Calculated properties

formula, symmetry, case, method, remark, surface energy per unit area [J m⁻²]
Ag16InB15Se32, I-4, (110) surface, DFT (r2SCAN), perhaps lowered by a distortion, 0.3
S2 Sc4 Te1(0 2 3), Cmcm, -, DFT (PBEsol), -, 1.0
Ba2 Mn1 O7 Si2(1 0 1), P-421m, -, DFT (r2SCAN), -, 0.8
As7 Ni12 Y2(10-10), P-6, without spin polarization, r2SCAN+rVV10, -, 1.3
In1 Sb1 Se1(1 0 2), Pm, -, DFT (r2SCAN), may be polar, 0.2
Al1 N2 Zr4(1 1 0), Cmcm, -, DFT (r2SCAN), -, 1.9
eta2-CuAl(5 1 -1), -, -, r2SCAN+rVV10, -, 1.6
Re1 Si1 Ta1(10-11), P-62m, -, r2SCAN+rVV10, -, 2.8